DFT results

We ran HSE06 on r2SCAN+rVV10 geometries on a freestanding (111)-oriented HfO₂ thin film 2 cation layers thick, cut from the ferroelectric orthorhombic Pca2_1 phase (polar axis c, bare) (remark: not checked against measurements; the k-mesh can miss a band edge) and found that its ionisation energy (polarization's positive face) is 7.11 eV, its ionisation energy (polarization's negative face) is 7.99 eV, its electron affinity (polarization's positive face) is 1.84 eV, its electron affinity (polarization's negative face) is 2.72 eV and its calculated band gap (counting any surface states) is 5.3 eV.